Simulation summary

Compound; Space group; Case; Functional; Result
Cs2MgSi; Cmcm, No. 63; -; PET-OMat-S (machine-learned potential); formation energy 0.07 eV/atom
In2Ga4As3Sb3; P31m, No. 157; Si-for-As substitution, 1/9 substitution; r²SCAN; "lattice constant a 7.375 Å; lattice constant c 7.020 Å; mean distance from the doped site to its 4 nearest neighbours 2.488 Å; change in volume per atom -0.450 %"
(010) NbPd2 surface; Immm, No. 71; 5.9 Å thick layer; r²SCAN; density of states within about 0.2 eV of the Fermi level 1.219 states/eV per atom
YAgAl; P-6m2; -; PBEsol; "density of states within about 0.2 eV of the Fermi level 0.574 states/eV per atom; shear modulus (Hill average) 46.21 GPa; Young's modulus (Hill average) 116.6 GPa; elastic constant C11 165.1 GPa; elastic constant C12 59.88 GPa; elastic constant C13 49.37 GPa"